Calculated properties

α-cristobalite SiO$_{2}$(101) surface with 4.9 single silanols/nm², etch step (*O)3SiF + HF(g) + H2O(g) → (*O)2SiF2 + *OH + H2O(g) (HF breaking the Si-O back bond, with H2O as the proton's relay; biaxially strained by -4%), supercell cross-section 1.50 nm²; r2SCAN+rVV10 (remark: this method missed its lab check on barriers; a better way to the gas may need less); effective activation energy E$_{a}$,eff (largest rise from any state to any subsequent state, desorption included): 1.46 eV
hydroxylated ZnO (wurtzite) (0001), 5.6 bridging OH/nm^2, reaction O-H* + Sn(iPr)(NMe2)3 → O-Sn(iPr)(NMe2)2* + HNMe2 (first ligand exchange), periodic surface cell, 1.08 nm²; r2SCAN+rVV10 (remark: this method missed its lab check on barriers; the path ends above the lowest product, and the step's own rise may be far lower; the polar slab has an unscreened field); E$_{a}$,overall incl. desorption (largest energy increase from any state to a later one): 0.75 eV
C migration toward the interior of TiSi at its Si/Ti-terminated (210) facet, axes b < c < a, 1.0 C atoms/nm², from its most stable site on the surface to that up to 2.15 Å deep; rev-vdW-DF2 (remark: not checked against measurements); overall classical barrier height (ZPE excluded): 0.60 eV; barrier zero-point correction ΔZPE: -0.01 eV; pre-exponential factor at 300 °C: 5.9e+12 s⁻¹
stepped H-terminated 4H-SiC(000$\bar{1}$) surface with bilayer-high steps, reaction H(g) + H* → H2(g) (abstraction by a radical) at a surface Si atom at a step's edge, periodic surface cell, 2.62 nm²; ωB97M-V//r2SCAN+rVV10 with a CCSD(T) cluster correction (remark: r2SCAN+rVV10 missed its lab check on barriers; no saddle was found); E$_{a}$,overall incl. desorption (largest energy increase from any state to a later one): 0.08 eV
outward diffusion of F at the Si/Ti-terminated C54-TiSi2(131) surface, axes a < b < c, the most weakly bound atom of an adsorbed layer of 9.5 F atoms/nm² (7 per cell), with the others left on the surface, from its most stable site up to 2.15 Å deep to that on the surface; r2SCAN+rVV10 on rescaled rev-vdW-DF2 geometries (remark: not checked against measurements; metastable, as a structure with a displaced host atom lies over 1 eV lower; the saddle leads to a state with another adatom moved); overall classical barrier height (ZPE excluded): 0.10 eV